trigonal Ge₅SnS₅Se (P3m1) (at 6 GPa) was studied in hybrid DFT (HSE06), where its computed VBM–CBM gap equals 0.00 eV.